DFT results

formula & symmetry & case & theory & result \\
\hline
Sb6S4Te5 & Cm & sheet, 1 layer & r2SCAN+D3(BJ) & cleavage energy 0.30 J/m² \\
ordered In0.8Al0.2As & I-4 & (100) face, 14.2 Å thick & N12-SX & electron affinity 3.31 eV \\
Sc5PdGa4 & P4/mmm & (110) face, 9.4 Å thick & DFT (r2SCAN) & mean distance to the nearest neighbour 2.833 Å; distance between the film's outermost nuclei 7.329 Å; shortest distance between two atoms 2.634 Å \\
CaPb & P4/mmm & (110) face, 10.1 Å thick & r2SCAN+SOC & computed band gap 0.00 eV \\
TiCu2 & P6/mmm & - & hybrid DFT (HSE06) & computed band gap 0.00 eV \\
orthorhombic SnSe & Pnma & isolated sheet, 2-layer & r2SCAN+rVV10 & hole mass (harmonic mean over directions) 0.229 m_e \\
Cd2Hg2STe3 & Pmm2 & P_Te (site 1 of 3), 1 of 12 replaced & DFT (r2SCAN) & computed widest gap near the Fermi level 0.240 eV; computed gap between filled and empty levels 0.000 eV \\
Cs3AuGe4 & Pmmn & (100) face, 14.2 Å thick & DFT (r2SCAN) & ionization potential 2.55 eV \\